First-principles data

Formula & Symmetry & Case & Functional & Result \\
\hline
LaMnAl & No. 74 & - & GGA-PBEsol & net magnetization 0.0 μB/atom \\
C16H4Br4N4 & P-1 & +3.6% biaxial strain in the (100) plane & HSE06+D3 & electron effective mass 3.40 mₑ \\